{"compound": "La2ScTaO7", "space_group": "#65", "system": "in the La2LuTaO7 lattice", "method": "RPBE", "calculated min. direct gap [eV]": 2.771}
{"compound": "ZnCdSSe", "space_group": "Pm", "system": "-1% uniaxial strain along [010]", "method": "GLLB-SC", "electron effective mass [m₀]": 0.14}